Simulation summary

1. Hf$_{3}$MnSe$_{7}$ in C2/m: r2SCAN+rVV10 elongation of the equilibrium shape 1.04, flatness of the equilibrium shape 2.27, share of the equilibrium shape on its main form of face 44 %, mean surface energy of the equilibrium shape 0.50 J/m², formation energy of a 5 nm particle -1.310 eV per atom, sphericity of the equilibrium shape 0.81
2. RuCaO$_{4}$ in Pbcn: DFT-r2SCAN elongation of the equilibrium shape 1.41, flatness of the equilibrium shape 1.05, mean surface energy of the equilibrium shape 0.50 J/m², formation energy of a 5 nm particle -1.759 eV per atom
3. KLaF4 in Pnma: DFT-r2SCAN elongation of the equilibrium shape 1, flatness of the equilibrium shape 1.23, share of the equilibrium shape on its main form of face 27 %, mean surface energy of the equilibrium shape 0.50 J/m², formation energy of a 5 nm particle -3.961 eV per atom, sphericity of the equilibrium shape 0.93
4. Ta$_{3}$Sc$_{6}$C$_{6}$S$_{2}$Br in P6$_{3}$/mmc: DFT-r2SCAN elongation of the equilibrium shape 1, flatness of the equilibrium shape 4.28, share of the equilibrium shape on its main form of face 70 %, mean surface energy of the equilibrium shape 0.76 J/m², formation energy of a 5 nm particle -1.107 eV per atom, sphericity of the equilibrium shape 0.64
5. Sc$_{6}$SeS$_{5}$ in C2/m: DFT-r2SCAN elongation of the equilibrium shape 1, flatness of the equilibrium shape 1, share of the equilibrium shape on its main form of face 67 %, mean surface energy of the equilibrium shape 0.61 J/m², formation energy of a 5 nm particle -1.954 eV per atom, sphericity of the equilibrium shape 0.81
6. In$_{4}$AsP$_{3}$ in P$\bar{4}$3m: r2SCAN+rVV10 elongation of the equilibrium shape 1, flatness of the equilibrium shape 1, share of the equilibrium shape on its main form of face 95 %, mean surface energy of the equilibrium shape 0.81 J/m², formation energy of a 5 nm particle -0.176 eV per atom, sphericity of the equilibrium shape 0.92
7. Hf$_{2}$InGeTe$_{2}$ in P$\bar{3}$m1: r2SCAN+rVV10 elongation of the equilibrium shape 1, flatness of the equilibrium shape 2.4, share of the equilibrium shape on its main form of face 49 %, mean surface energy of the equilibrium shape 0.50 J/m², formation energy of a 5 nm particle -0.561 eV per atom, sphericity of the equilibrium shape 0.79
8. Mn2Fe2Rh5Hg3 in Cmme: DFT-r2SCAN elongation of the equilibrium shape 1.01, flatness of the equilibrium shape 4.04, share of the equilibrium shape on its main form of face 68 %, mean surface energy of the equilibrium shape 0.73 J/m², formation energy of a 5 nm particle -0.081 eV per atom, sphericity of the equilibrium shape 0.67
9. NbPo2 in C2/m: r2SCAN+rVV10 elongation of the equilibrium shape 1.07, flatness of the equilibrium shape 2.42, share of the equilibrium shape on its main form of face 44 %, mean surface energy of the equilibrium shape 0.40 J/m², formation energy of a 5 nm particle -0.148 eV per atom, sphericity of the equilibrium shape 0.80
10. Co$_{3}$Th in R$\bar{3}$m: DFT-r2SCAN elongation of the equilibrium shape 1, flatness of the equilibrium shape 1.22, share of the equilibrium shape on its main form of face 27 %, mean surface energy of the equilibrium shape 1.73 J/m², formation energy of a 5 nm particle 0.161 eV per atom, sphericity of the equilibrium shape 0.96
11. Ba$_{3}$Ge$_{2}$N$_{2}$ in P2$_{1}$/m: r2SCAN+rVV10 elongation of the equilibrium shape 1.24, flatness of the equilibrium shape 1.01, share of the equilibrium shape on its main form of face 21 %, mean surface energy of the equilibrium shape 0.75 J/m², formation energy of a 5 nm particle -0.655 eV per atom, sphericity of the equilibrium shape 0.94
12. LaO$_{3}$ in Cmcm: DFT-r2SCAN elongation of the equilibrium shape 1.19, flatness of the equilibrium shape 2.37, share of the equilibrium shape on its main form of face 47 %, mean surface energy of the equilibrium shape 0.56 J/m², formation energy of a 5 nm particle -2.231 eV per atom, sphericity of the equilibrium shape 0.78
13. Pd$_{4}$LaBaRa$_{2}$ in P2$_{1}$/m: DFT-r2SCAN elongation of the equilibrium shape 1.06, flatness of the equilibrium shape 2.25, share of the equilibrium shape on its main form of face 51 %, formation energy of a 5 nm particle -0.486 eV per atom, sphericity of the equilibrium shape 0.80
14. Hf$_{6}$RbN$_{7}$ in P3m1: DFT-r2SCAN elongation of the equilibrium shape 1, flatness of the equilibrium shape 4.32, share of the equilibrium shape on its main form of face 70 %, mean surface energy of the equilibrium shape 0.87 J/m², formation energy of a 5 nm particle -1.617 eV per atom, sphericity of the equilibrium shape 0.64
15. Hf4Ti2TlPbB10 in Pmn21: DFT-r2SCAN elongation of the equilibrium shape 1.04, flatness of the equilibrium shape 5.12, share of the equilibrium shape on its main form of face 72 %, mean surface energy of the equilibrium shape 1.06 J/m², formation energy of a 5 nm particle -0.727 eV per atom, sphericity of the equilibrium shape 0.61
16. ZrCr$_{2}$Te$_{4}$ in Cm: r2SCAN+rVV10 elongation of the equilibrium shape 1.12, flatness of the equilibrium shape 1.29, share of the equilibrium shape on its main form of face 35 %, mean surface energy of the equilibrium shape 0.54 J/m², formation energy of a 5 nm particle -0.526 eV per atom, sphericity of the equilibrium shape 0.89
17. Os$_{5}$Gd$_{2}$NaSi$_{5}$ in P4/nmm: DFT-r2SCAN elongation of the equilibrium shape 1, share of the equilibrium shape on its main form of face 82 %, mean surface energy of the equilibrium shape 0.60 J/m²
18. ZnCN$_{2}$ in I$\bar{4}$2d: r2SCAN+rVV10 elongation of the equilibrium shape 2.48, flatness of the equilibrium shape 1, share of the equilibrium shape on its main form of face 64 %, mean surface energy of the equilibrium shape 0.70 J/m², formation energy of a 5 nm particle -0.082 eV per atom, sphericity of the equilibrium shape 0.81
19. NaTa4Ni20Cu4Te4 in I4/mmm: r2SCAN+rVV10 elongation of the equilibrium shape 1, flatness of the equilibrium shape 6.62, share of the equilibrium shape on its main form of face 78 %, mean surface energy of the equilibrium shape 0.65 J/m², formation energy of a 5 nm particle -0.122 eV per atom, sphericity of the equilibrium shape 0.54
20. InPt$_{4}$ in P4/mmm: DFT-r2SCAN elongation of the equilibrium shape 1, flatness of the equilibrium shape 1, mean surface energy of the equilibrium shape 1.52 J/m², formation energy of a 5 nm particle -0.142 eV per atom
21. PbSe$_{2}$ in I4/mcm: r2SCAN+rVV10 elongation of the equilibrium shape 1, flatness of the equilibrium shape 1.2, share of the equilibrium shape on its main form of face 63 %, mean surface energy of the equilibrium shape 0.42 J/m², formation energy of a 5 nm particle -0.326 eV per atom, sphericity of the equilibrium shape 0.93
22. KC$_{2}$HO$_{2}$N$_{10}$·H$_{2}$O in P2$_{1}$/c: DFT-r2SCAN elongation of the equilibrium shape 1.92, flatness of the equilibrium shape 2.82, mean surface energy of the equilibrium shape 0.14 J/m², formation energy of a 5 nm particle -0.090 eV per atom, sphericity of the equilibrium shape 0.62
23. Ti$_{3}$S in Cmcm: DFT-r2SCAN elongation of the equilibrium shape 1.02, flatness of the equilibrium shape 1.13, share of the equilibrium shape on its main form of face 20 %, mean surface energy of the equilibrium shape 1.91 J/m², formation energy of a 5 nm particle -0.697 eV per atom, sphericity of the equilibrium shape 0.96